DFT results

AbbA CaB stacking configuration of the parallel CdCl2-on-GaSe bilayer, stacking order: bottom → top, anions: uppercase, in-plane lattices: strained to match by DFT-LDA (remark: not checked against measurements) -> energy measured from the AbbA BcA stacking sequence -0.63 meV per unit cell, spacing of the atomic planes bounding the van der Waals gap 2.989 Å, electrostatic potential jump from the vacuum below to the vacuum above 70.0 mV, rigid-layer shear mode frequency 15.3 cm^-1, interlayer breathing mode frequency in the rigid-layer approximation 28.2 cm^-1